| formula | space group | system | theory | remark | result |
|---|---|---|---|---|---|
| orthorhombic PtSrH4(001) | Immm | 14.0 Å thick film | GGA-PBEsol | - | theoretical min. direct gap 1.831 eV |
| orthorhombic NbTaHf2Ge2(001) | Immm | 7.3 Å thick film | r2SCAN+SOC | doubtful: it includes the strain energy of another functional's geometry | surface energy per unit area 1.79 J m-2 |
| cubic CuAgScY(110) | F-43m | 4.8 Å thick film | HSE06 hybrid DFT | doubtful: it includes the strain energy of another functional's geometry | surface energy per unit area 1.08 J m-2 |
| rhombohedral VInCGe | R3m | - | DFT-LDA | - | electronic density of states near the Fermi level (within about 0.2 eV) 0.333 states/eV per atom; mean carrier speed at the Fermi energy 3.414 10⁵ m/s |
| cubic CrLaF6 | Fm-3m | - | PBEsol+U | - | magnetic moment per atom 0.38 μB per atom |
| monoclinic KRbSb2S4(100) | C2 | 7.6 Å thick film | GGA-PBEsol | - | VBM depth below vacuum 4.22 eV |
| AgCuAl2S4 | I-42m | - | HSE06 hybrid DFT | doubtful: it includes the strain energy of another functional's geometry | E_form -0.91 eV atom⁻¹ |
| orthorhombic Sc2O2ClBr | Pmm2 | two-dimensional structure, 2-layer | N12 | - | theoretical VBM–CBM gap 2.88 eV |
| tetragonal Cu2AgCl4 | P-42m | substitutional Zn impurity at the Cu site (Zn_Cu), 1 out of 8 | HSE06 hybrid DFT | - | net spin magnetic moment per cell 3 μB |
| monoclinic Zn9Sc2Ca | C2/m | - | r2SCAN+D3(BJ) | - | E_form -0.35 eV atom⁻¹ |
| cubic AlNiRuMn | F-43m | neutral Al antisite on the Ru site (Al_Ru), 32-atom supercell | vdW-DF | - | electronic density of states near the Fermi level (within about 0.4 eV) 0.607 states/eV per atom; spin polarisation of the electronic states near the Fermi level 41.95 %; net spin magnetic moment per cell 32.48 μB; largest atomic spin magnetic moment 3.342 μB |
| NbO2I | - | two-dimensional structure | HSEsol | - | theoretical width of the largest electronic gap close to EF 1.943 eV; theoretical highest occupied to lowest unoccupied eigenvalue gap 1.943 eV |